Simulation summary

r2SCAN run on MoWO4Cl4 in Pm (remark: doubtful: it includes the strain energy of another functional's geometry) finished: E_mix (ref. WO2Cl2 and MoO2Cl2, both Pmc21) = 2.834 meV per atom